DFT results

| compound | system | method | remark | length of the shortest silicon–nickel bond [Å] | longest Si–Ni bond length [Å] | Si–Si bond length [Å] | substrate–adsorbate bond distance d(Si–C) [Å] |
|---|---|---|---|---|---|---|---|
| bare NiSi(010), in the setting Pnma, whose b is the shortest axis | surface Si atom (bonded to 4 Ni and Si, and to C of the adsorbate; 0.2 Å above the adsorbate-free surface's top heavy atom) beside reacted AlMe2(OiPr) (split into C4H10AlO (on Ni and Si) and CH3 (on Si)), coverage 0.44 per nm² | r2SCAN+rVV10 | the thin slab distorts; the surface is metastable, as it has a lower form; other products may be lower | 2.23 | 2.49 | 2.50 | 1.89 |